{"compound": "H-decorated O vacancy near the interface of amorphous Al2O3 on amorphous SiO2", "system": "0.5 Å deep in a-SiO2, measured from interface 1", "method": "DFT (r2SCAN)", "remark": "one site in one model; a metastable level in HSE06; the defect moves or rebonds away from this site; includes a wider rearrangement of the stack; the same calculation in HSE06 missed its lab check", "transition level above valence band of amorphous Al2O3 (0/-1) [eV]": 2.89}